r2SCAN meta-GGA predicts that barylite-2O BaBe₂Si₂O₇ has a Pugh's ductility index (B/G) of 1.41, a longitudinal sound velocity v_L of 6.72 km/s, a transverse acoustic velocity of 4.05 km/s, a Debye velocity of 4.48 km/s, a Debye characteristic temperature of 597 K and a κ_L,min of 1.7 W/(m·K). r2SCAN meta-GGA predicts that intermetallic CaMgSn [Pnma, orthorhombic] (remark: metallic, and in good metals electrons carry most of the heat) has a Pugh's ductility index (B/G) of 1.30, a longitudinal sound velocity v_L of 4.89 km/s, a transverse acoustic velocity of 3.01 km/s, a Debye velocity of 3.32 km/s, a Debye characteristic temperature of 330 K and a κ_L,min of 0.68 W/(m·K). r2SCAN meta-GGA predicts that La3Ge2Si2 [C2/m] (remark: metallic, and in good metals electrons carry most of the heat) has a Pugh's ductility index (B/G) of 1.61, a longitudinal sound velocity v_L of 4.70 km/s, a transverse acoustic velocity of 2.74 km/s, a Debye velocity of 3.03 km/s, a Debye characteristic temperature of 309 K and a κ_L,min of 0.66 W/(m·K). r2SCAN meta-GGA predicts that H6 O6 Rb2 Sn1 [R3̄, rhombohedral] has a Pugh's ductility index (B/G) of 2.39, a longitudinal sound velocity v_L of 3.61 km/s, a transverse acoustic velocity of 1.87 km/s, a Debye velocity of 2.09 km/s, a Debye characteristic temperature of 277 K and a κ_L,min of 0.81 W/(m·K). r²SCAN+U predicts that MgCo2(PO4)2F2 [P-1] has a Pugh's ductility index (B/G) of 1.59, a longitudinal sound velocity v_L of 7.01 km/s, a transverse acoustic velocity of 4.10 km/s, a Debye velocity of 4.55 km/s, a Debye characteristic temperature of 601 K and a κ_L,min of 1.7 W/(m·K). r²SCAN+U predicts that calcium lanthanum manganese oxide (Ca₃LaMn₄O₁₂) [Pm, monoclinic] (remark: metallic, and in good metals electrons carry most of the heat) has a Pugh's ductility index (B/G) of 2.04, a longitudinal sound velocity v_L of 7.67 km/s, a transverse acoustic velocity of 4.18 km/s, a Debye velocity of 4.66 km/s, a Debye characteristic temperature of 627 K and a κ_L,min of 1.8 W/(m·K). r²SCAN+rVV10 predicts that BaAu2SnSeS3 [P1] has a Pugh's ductility index (B/G) of 2.97, a longitudinal sound velocity v_L of 2.78 km/s, a transverse acoustic velocity of 1.34 km/s, a Debye velocity of 1.51 km/s, a Debye characteristic temperature of 150 K and a κ_L,min of 0.34 W/(m·K). r2SCAN meta-GGA gives bismuth magnesium fluoride (BiMgF₆) [P3̄1c, trigonal] a Pugh's ductility index (B/G) of 1.37, a longitudinal sound velocity v_L of 3.61 km/s, a transverse acoustic velocity of 2.20 km/s, a Debye velocity of 2.43 km/s, a Debye characteristic temperature of 300 K and a κ_L,min of 0.77 W/(m·K).